Computed values

formula & space group & theory & density [g/cm³] & energy above competing phases [meV/atom] & cohesive energy [eV/atom] & states at Fermi level [per eV per atom] \\
\hline
Ti2RhIr & P4/mmm & DFT-r2SCAN & 10.97 & 11 & 6.35 & 0.97 \\